compound	space group	functional	maximum local spin moment [Bohr magnetons]
Mn3CrLi4O8	No. 2	DFT-r2SCAN	3.700